{"compound": "Mn3V3O8", "space_group": "P1", "method": "r²SCAN", "rigidity modulus [GPa]": 46, "E [GPa]": 127}
{"compound": "HgCuI3", "space_group": "C2221", "method": "r2SCAN+rVV10", "rigidity modulus [GPa]": 8, "E [GPa]": 22}
{"compound": "AlGa5Ta2", "space_group": "P-4m2", "method": "r2SCAN+rVV10", "rigidity modulus [GPa]": 103, "E [GPa]": 251}
{"compound": "Ni3InGeS2", "space_group": "R-3m", "method": "r²SCAN", "rigidity modulus [GPa]": 45, "E [GPa]": 115}
{"compound": "Li11P4O16", "space_group": "P21/m", "method": "r²SCAN", "rigidity modulus [GPa]": 37, "E [GPa]": 94}
{"compound": "BaTiO3", "space_group": "P63/mmc", "method": "r²SCAN", "rigidity modulus [GPa]": 72, "E [GPa]": 183, "experimental value": "BaTiO3 (P4mm): Young's modulus = 110 GPa (298 K, poled ceramic); BaTiO3 (tetragonal, P4mm): shear modulus = 67 GPa (polycrystal, 293 K)"}
{"compound": "CsSc3O5", "space_group": "R32", "method": "r²SCAN", "rigidity modulus [GPa]": 58, "E [GPa]": 149}
{"compound": "LiInO2", "space_group": "I41/amd", "method": "r²SCAN", "rigidity modulus [GPa]": 61, "E [GPa]": 155}
{"compound": "Al3YC3", "space_group": "P-31m", "method": "r²SCAN", "rigidity modulus [GPa]": 117, "E [GPa]": 278}
{"compound": "silver metaphosphate (AgPO3)", "space_group": "C2/c", "method": "r²SCAN", "rigidity modulus [GPa]": 10, "E [GPa]": 26}
{"compound": "La2Zn17", "space_group": "R-3m", "method": "r²SCAN", "rigidity modulus [GPa]": 61, "E [GPa]": 148}
{"compound": "IrRh5As3", "space_group": "Imm2", "method": "r²SCAN", "rigidity modulus [GPa]": 82, "E [GPa]": 218}
{"compound": "HfRbO3", "space_group": "Pm-3m", "method": "r²SCAN", "rigidity modulus [GPa]": 72, "E [GPa]": 185}
{"compound": "GeSi5", "space_group": "Pbam", "method": "r2SCAN+rVV10", "rigidity modulus [GPa]": 61, "E [GPa]": 149}
{"compound": "Bi7As9O24", "space_group": "P1", "method": "r²SCAN", "rigidity modulus [GPa]": 21, "E [GPa]": 50}
{"compound": "Pt2Ti3C2", "space_group": "P-3m1", "method": "r²SCAN", "rigidity modulus [GPa]": 83, "E [GPa]": 221}
{"compound": "VMnO3-I", "method": "r2SCAN+U", "rigidity modulus [GPa]": 66, "E [GPa]": 174}
{"compound": "Co16B15", "space_group": "Cm", "method": "r²SCAN", "rigidity modulus [GPa]": 146, "E [GPa]": 376}
{"compound": "Fe2Ba2GeO7", "space_group": "P21", "method": "r2SCAN+U", "rigidity modulus [GPa]": 34, "E [GPa]": 90}
{"compound": "AlTiFe2", "space_group": "Fm-3m", "method": "r²SCAN", "rigidity modulus [GPa]": 113, "E [GPa]": 283}
{"compound": "CuK4Cl5", "space_group": "P21/m", "method": "r²SCAN", "rigidity modulus [GPa]": 7, "E [GPa]": 17}
{"compound": "V6SrO15", "space_group": "P1", "method": "r2SCAN+U", "rigidity modulus [GPa]": 47, "E [GPa]": 121}
{"compound": "GaInTe2", "space_group": "Pbca", "method": "r2SCAN+rVV10", "rigidity modulus [GPa]": 15, "E [GPa]": 37}
{"compound": "Ge9Se16F4", "space_group": "I-4", "method": "r2SCAN+rVV10", "rigidity modulus [GPa]": 9, "E [GPa]": 24}